Q: What does PBEsol at r²SCAN's lattice give for a B_Si-F_i pair in diamond cubic silicon (Fd-3m) (charge 0, C1 but nearly Cs symmetry, local vibrational mode: the 2nd highest of 4, shared by the defect's B and F)?
A: The harmonic wavenumber (64-site cell, one k-point) is 628 cm-1.

Q: What does PBEsol give for the band of the torsion of OH bonded to Hf (one mode per cell) at the reacting site before the step Hf-O-H* + HfCl4 → Hf-O-HfCl3* + HCl (earlier: HfCl4 binds at O-H and loses Cl as HCl, then H2O replaces the grafted group's Cl with OH, releasing HCl (three times)) on hydroxylated (101) face of α-cristobalite SiO2 with 4.9 OH nm⁻² present as single silanols (cell covering 1.6 square nanometres) (remark: such values missed their lab check in r2SCAN+rVV10; less sure, as it couples to atoms that were held)?
A: The harmonic wavenumber is 419 cm-1.